Simulation summary

| Crystal | System | Method | Shortest bond from adsorbate N to surface Ru [Å] |
|---|---|---|---|
| imidazole adsorbed on Ru(0001), with a quarter layer of O in hcp hollows (2×2) | 0.99 intact molecules per nm² | vdW-DF2 | 2.27 |